DFT results

Compound	Case	Theory	Remark	VDE (anion) [eV]
gaseous ZrMeCl	name: chloro(methyl)zirconium	B2GP-PLYP-D3(BJ)//ωB97X-D3(BJ)	not checked against measurements; spin-contaminated	1.04